Formula & Symmetry & System & Functional & Remark & Calculated band gap E$_{g}$ [eV] \\
\hline
NbNiSi2 & P4/nmm & (100) surface, 3.5 Å film & HISS & - & 0.00 \\
Ti$_{4}$AlGeN$_{2}$ (11$\bar{2}$0) & P$\bar{6}$m2, no. 187 & thickness t = 4.5 Å & HSE06 & - & 0.00 \\
BaInTaO5 & - & (110) film, about 11 Å thick (on the ordered crystal's own axes) & HSE06 & - & 4.16 \\
CaAg$_{2}$GaS$_{4}$ & I$\bar{4}$2m, no. 121 & - & HISS & - & 0.00 \\
Mg4La2IrRh & Amm2 & (010) surface, 4.1 Å film & HSE12s & - & 0.00 \\
Pd3AuCu & C2/c & (001) surface, 6.7 Å film & MS-PBEl & - & 0.00 \\
hexagonal SrNiO3 & P63/mmc & - & HSE06 & - & 3.14 \\
BaMnFeAs2 & I-4m2 & (100) surface, 5.9 Å film & HSE06 & - & 0.00 \\
Cd3Se2Te & Imm2 & - & EV93 & - & 1.08 \\
ZnNa2SiSe4 & Fmm2 & - & HSE12 & - & 2.37 \\
Mg$_{4}$LaIr$_{2}$ & P4$_{2}$/mnm, no. 136 & - & HSE06 & - & 0.00 \\
TiMnCoGe & F$\bar{4}$3m, no. 216 & - & PBEsol+SOC & doubtful: the gap is so narrow that the bands may be crossed or inverted & 0.05 \\
CaHfNi$_{2}$ (110) & P4/mmm, no. 123 & thickness t = 6.8 Å & r2SCAN & - & 0.00 \\
HgAlSCl (11$\bar{2}$0) & P3m1, no. 156 & thickness t = 9.1 Å & HISS+SOC & - & 2.60 \\
Mg$_{5}$Zn & P4/mmm, no. 123 & - & rev-vdW-DF2 & - & 0.00 \\
BaLaPd$_{2}$P$_{2}$ & C2/m, no. 12 & - & PBEsol & - & 0.00 \\